Formula & Symmetry & Case & Method & Remark & Result & observed \\
\hline
monoclinic In$_{5}$CP$_{3}$N & Cm & - & PBEsol & - & mean distance from N to its 6 nearest neighbours 2.547 Å; mean distance from P to its 6 nearest neighbours 2.716 Å & - \\
monoclinic Cu$_{8}$Ti$_{2}$Pt & C2/m & - & optPBE-vdW & - & net magnetic moment 0.1 μB per atom & - \\
rhombohedral Co$_{4}$PtNi$_{2}$ & R3m & - & MACE-MPA-0 (machine-learned potential) & - & bulk modulus 202 GPa & - \\
Hf3CoSi3 & C2/m & As substituting for Si (next to 3 Co, 5 Hf and 1 Si), 1 in 18 & PBEsol & - & density of states within about 0.4 eV of the Fermi level 0.505 states/eV per atom & - \\
hexagonal Ta$_{4}$Rh$_{3}$ & P6/mmm & neutral tantalum vacancy (VTa) (15-fold site), 28-atom cell, Rh-rich growth conditions & r²SCAN & - & formation energy 3.4 eV & - \\
Co6HfZr2Si6 & I4/mmm & - & SCAN+rVV10 & doubtful: it includes the strain energy of another functional's geometry & formation energy -0.8 eV per atom & - \\
orthorhombic ordered Sc$_{0.5}$In$_{0.5}$N & Pmc2$_{1}$ & zirconium substituting for scandium (ZrSc), 1 out of 8 & MACE-MPA-0 (machine-learned potential) & - & substitution energy 0.4 eV & - \\
monoclinic W$_{3}$Mo$_{2}$S$_{5}$Se$_{5}$ & Cm & ultrathin sheet, number of layers: 1 & optB88-vdW & doubtful: it includes the strain energy of another functional's geometry & formation energy -0.7 eV per atom & - \\
hexagonal Mg$_{3}$RuPd$_{2}$Sn$_{3}$ & P-62m & germanium substituting for tin (GeSn), 1 out of 9 & r²SCAN & - & lattice constant a 7.559 Å; lattice constant c 3.325 Å; mean distance from the doped site to its 4 nearest neighbours 2.608 Å; change in volume per atom -1.395 % & - \\
orthorhombic CuInS$_{2}$ & Pna2$_{1}$ & - & PBEsol & - & shear modulus (Hill average) 26.43 GPa; Young's modulus (Hill average) 71.00 GPa; Poisson's ratio (Hill average) 0.343; longitudinal speed of sound in a polycrystal 4.776 km/s; transverse speed of sound in a polycrystal 2.334 km/s; elastic Debye temperature 284.1 K & CuInS2 (chalcopyrite, I-42d): Debye temperature = 273 K (low-temperature limit, T to 0 K) \\
hexagonal Ti$_{3}$GaN$_{2}$ & P6$_{3}$/mmc & neutral gallium vacancy (VGa), 48-atom host supercell & HSEsol & - & density of states within about 0.4 eV of the Fermi level 0.416 states/eV per atom & - \\
orthorhombic K$_{2}$ZnGe$_{2}$O$_{6}$ & C222$_{1}$ & indium substituting for zinc (InZn), 1 out of 4 & MACE-MPA-0 (machine-learned potential) & - & substitution energy 0.2 eV & - \\
trigonal HfZr$_{2}$SnS$_{8}$ & P3m1 & bromine substituting for sulfur (BrS) (site 1 of 8), 1 out of 24 & r2SCAN+D3(BJ) & doubtful: the moment doesn't fit the electron count, so bands are partly filled on this k-mesh & net spin moment of the cell 0.600 μB; largest spin moment on one atom 0.050 μB & - \\
hexagonal ordered InTe$_{0.5}$Se$_{0.5}$ & P6$_{3}$mc & ultrathin sheet, number of layers: 1 & HSE06+D3 & doubtful & electron affinity 4.2 eV & - \\
hexagonal SrMgGa$_{4}$ & P6/mmm & - & PBEsol & - & density of states within about 0.2 eV of the Fermi level 0.450 states/eV per atom & - \\
monoclinic ScAlTa$_{2}$O$_{8}$ & P2/m & - & GW (G₀W₀@r2SCAN) & - & computed widest gap near the Fermi level 4.046 eV; computed gap between filled and empty levels 4.046 eV & - \\